According to r2SCAN+rVV10, the reaction OH* + EtSH → SEt* + H2O (surface group's replacement) on hydroxylated wurtzite ZnO(0001) surface with a bridging OH density of 5.6 nm⁻² (lateral cell area of 1.08 nm²) (remark: the polar slab has an unscreened field; the saddle covers only a later part of the step) has a TS distance between the Zn and S atoms that become bonded of 2.46 Å, a distance between H and O at the transition state, the shorter of two bonds the reaction forms of 0.97 Å, a TS bond distance H-O, longer of the two bonds formed in the reaction of 1.18 Å, a transition-state interatomic distance of the S–H bond broken in the reaction of 2.46 Å, a transition-state interatomic distance of the O–H bond broken in the reaction of 1.25 Å and a length of the shortest of 3 scissile Zn–O bonds in the TS geometry of 1.98 Å.